- Zn6CF16 (I-43m, cubic): HSE06 calculated smallest direct band-gap energy Eg,dir 6.82 eV
- SiPoO4 (I41/amd, tetragonal): r2SCAN total magnetic moment per atom 0.00 μB/atom